Calculated properties

Q: What does r2SCAN ΔSCF on r2SCAN+rVV10 geometries give for a C atom (bonded to 2 H and 2 C) of intact adsorbed (2,4-dimethylpentadienyl)(ethylcyclopentadienyl)ruthenium on adsorbate-free Mo(110) (coverage 0.89 per nm²) (remark: not checked against measurements; partly dissociated, with a bond stretched by over 18%)?
A: The core-level C 1s binding-energy shift (relative to C bonded to 2 H and 2 C in gaseous Ru(EtCp)(dmpd), after adding the adsorbate-free surface's work function) is -0.67 eV and the final-state (screening) part of the C 1s shift (relative to C bonded to 2 H and 2 C in gaseous Ru(EtCp)(dmpd), after adding the adsorbate-free surface's work function) is -2.09 eV.

Q: What does B2GP-PLYP-D3(BJ)//ωB97X-D3(BJ) give for the gas-phase dissociative electron attachment e⁻ + NiF(iPr-amd) → NiF⁻ + iPr-amd (iPr-amd: N,N'-diisopropylacetamidinato) (remark: not checked against measurements; a ground state's spin is unsure)?
A: The thermochemical threshold at 0 K is 2.72 eV.

Q: What does HSE give for the complex formed by F incorporated on the O sublattice and Y incorporated on the Ge sublattice in α-quartz germanium dioxide (charge +1, spin 1/2, about C1 symmetry, nucleus: Ge with 4 O at 1.73 to 1.74 Å, 3.6 Å from the atom with the most spin) (remark: the isotropic part lacks core polarization)?
A: The ⁷³Ge principal hyperfine coupling constant of smallest magnitude is 0.57 MHz, the ⁷³Ge principal hyperfine coupling constant of intermediate magnitude is 0.73 MHz and the ⁷³Ge principal hyperfine coupling constant (largest in magnitude) is 0.75 MHz.

Q: What does r2SCAN+rVV10 give for the reaction SbH3(g) → SbH2* + H* (dissociative adsorption; SbH2 goes to the Sn atom and H to the Ge atom) at the two atoms of one dimer (bare Ge and bare Sn) on 2×1-reconstructed Ge(001), otherwise H-terminated (2.56 nm² cell) (remark: not checked against measurements)?
A: The precursor-state adsorption energy before reaction (negative = bound) is -0.79 eV and the ΔE_rxn from the separated reactants to the product, at the most favourable site found is -1.93 eV.

Q: What does LC-ωPBE-D3(BJ)/SMD//B3LYP-D4 with no outer waters give for the aqueous conversion of [Mn(C6H5O7)(H2O)3] (octahedral, quintet, ligand bound by 1 alcohol O and 2 carboxyl O, protonated at carboxyl O) to [Mn(C6H5O7)(H2O)2] (square pyramidal, quintet, ligand bound by 1 alcohol O and 2 carboxyl O, protonated at carboxyl O) (balanced by liquid water; ligand, in any protonation state: citrate) (remark: not checked against measurements)?
A: The standard Gibbs energy change at 25 °C is 12.6 kJ/mol.

Task: estimate the r2SCAN on r2SCAN+rVV10 geometries result for a Cl atom (in Cl4Ta; bonded to Ta, and to Hf of the surface) of the adsorbed product of the step O-H* + TaCl5 → O-TaCl4* + HCl on amorphous HfO2 with a surface OH density of 6.7 nm⁻² (coverage 0.84 per nm²) (remark: one small patch, and a learned potential made the glass; the product may have lower forms).
Answer: Cl Bader charge (ground state) -0.63 e, Bader charge of Cl with the core hole (hole charge included) 0.04 e and ΔN_Bader of the adsorbate (core-hole state minus ground state, overestimates charge transfer) 0.17

Q: What does HISS give for the complex formed by substitutional C and a Fe interstitial defect in Si (silicon) (net spin 3 μB at charge +1 and 2 μB at charge 0, in a metastable form at charge +1) (remark: the pair isn't bound at some charges; such values missed their lab check)?
A: The reorganisation energy λ for q = +1, starting at the q = 0 equilibrium geometry is 0.13 eV, the Huang–Rhys factor on the q = +1 potential energy surface, starting from the q = 0 structure is 4.7, the 1D effective phonon energy ħΩ, charge +1, +1/0 CCD is 28 meV, the reorganisation energy λ for q = 0, starting at the q = +1 equilibrium geometry is 0.13 eV, the Huang–Rhys factor on the q = 0 potential energy surface, starting from the q = +1 structure is 4.5 and the 1D effective phonon energy ħΩ, charge 0, +1/0 CCD is 29 meV.

Q: What does HISS give for V_Ga near the Al2O3/In0.5Ga0.5As(110) interface (5.0 Å into the In0.5Ga0.5As from interface 1, the upper (110) face of In0.5Ga0.5As against Al2O3, at a site bonded to 4 As, Fermi level at the VBM of In0.5Ga0.5As, against α-Ga) (remark: one site in one model; includes a wider rearrangement of the stack; not converged with the cell's size; a hybrid's energy for a metal is a doubtful reference; not checked against measurements)?
A: The defect formation energy in charge state -3 is 4.99 eV.

Task: estimate the PBEsol on r2SCAN geometries result for Pt incorporated on the W sublattice in WC (tungsten carbide) in No. 187 (rich limits set by the pure elements or spontaneous vacancies, ignoring other compounds) (remark: not checked against measurements).
Answer: dissolution energy of Pt from bulk Pt (W-rich) 3.26 eV and dissolution energy of Pt from bulk Pt (C-rich) 2.77 eV

Q: What does rev-vdW-DF2 give for Al(CH3)2Cl adsorbed on Al/Ni-terminated NiAl(110) precovered with 2.4 acac per nm² (1.64 nm² cell, acac: acetylacetonate) (remark: this method missed its lab check on clean surfaces; the clean surface's cell may differ in width)?
A: The ΔE_ads relative to the clean surface (positive = weaker adsorption) is 0.07 eV.

Q: What does rev-vdW-DF2 give for the reaction SiI3N(C(CH3)(NCH(CH3)2))(CH(CH3)2)* → SiI2N(C(CH3)(NCH(CH3)2))(CH(CH3)2)* + I* on Ni/Si-terminated NiSi(010) (axes b < a < c) (remark: this method missed its lab check; the surface itself rearranges)?
A: The apparent activation barrier, referenced to the gas-phase reactant is -0.72 eV.

Task: estimate the r²SCAN result for an O atom (bonded to 2 Ga and 1 Zn; 2.60 Å from the defect) at interstitial H (charge -1; as H on metal; nearest metals Zn at 1.6 Å, Zn at 1.8 Å, Zn at 2.6 Å, Ga at 2.9 Å and Ga at 3.4 Å) in amorphous mixed oxide of indium, gallium and zinc in the atomic proportions 1:3:6 (remark: not checked against measurements; a learned potential made the glass; usually not the lowest form at this charge; includes a lasting rearrangement of the glass; without the cell's charged background, about 0.2 eV higher per unit of positive charge; with the core hole its sign may differ).
Answer: O 1s binding energy shift without final-state effects, relative to the O average in the defect-free film -0.13 eV and initial-state chemical shift of the O 1s XPS binding energy from the same atom's defect-free value -0.04 eV

Q: What does RPBE give for Ru segregated to the coincidence interface between Mo(110) and N-terminated wurtzite AlN(000-1) (one solute atom per 0.84 nm², matched at 6:5 surface cells, rotated by 19.5°, AlN strained by 1.4% and -0.6%) (remark: not checked against measurements; an idealized interface, with no sites tried inside the AlN)?
A: The min E_seg vs. substitutional solute in bulk Mo (E_seg < 0: segregation favored) is -0.58 eV.

Q: What does HSE give for C substituting for Si close to the interface of SiO2 with the polar 4H-SiC surfaces (2.1 Å into the amorphous SiO2 from interface 1, the Si face, (0001), of 4H-SiC against SiO2, at a site bonded to 4 O, Fermi level at the VBM of 4H-SiC, against graphite and Si) (remark: one site in one model; not checked against measurements)?
A: The defect formation energy in charge state +1 is 7.90 eV.

Task: estimate the r2SCAN+rVV10 result for an antiparallel bilayer of GaSe-type AlSe on ZrS2 in AbC CbbC stacking (sites lettered from the bottom, anions in capitals, strained to a common lattice) (remark: not checked against measurements).
Answer: energy relative to AbC AccA stacking 66.24 meV per unit cell, interlayer separation measured between the facing planes of atoms 3.733 Å and electrostatic potential offset between vacuum plateaus (top minus bottom) 155.1 mV

Q: What does r2SCAN+rVV10 give for one He atom in CaMgSi2O6 with an amorphous structure (at one cell's bottleneck, in a ring of 3 Ca, 1 Mg, 2 Si and 6 O atoms, centred 1.56 Å from the nearest atom of the undisturbed glass, closest contact He to O 2.15 Å, at the transition state) (remark: a learned potential made the glass; bonds of the glass change)?
A: The maximum guest harmonic frequency in the frozen-host approximation is 610 cm⁻¹ and the ω_harm of the guest (2nd highest mode, fixed host) is 430 cm⁻¹.